Simulation summary

orthorhombic Cr1 Mg3 N4 [Pmn2$_1$, orthorhombic] by r2SCAN → E$_{form}$ -0.88 eV atom⁻¹
tetragonal Cu1 P1 Zr4 [P4/mcc, tetragonal] by r2SCAN, with independent particles → k (film, λ = 193 nm) 2.10, 193 nm refractive index (RI) of the film 1.68
monoclinic O13 Ti8 [C2/m, monoclinic] by r2SCAN (remark: the magnetic order is undecided) → largest site-resolved magnetic moment 0.26 Bohr magnetons, magnetic polarization J 0.07 T, magnitude of the spin polarization at the Fermi level 28 %, energy advantage of parallel spin alignment over the best alternative arrangement -1 meV per magnetic atom
monoclinic Ni2 O9 V4 [Cc, monoclinic] by HSE06 → net magnetization 0.13 μB/atom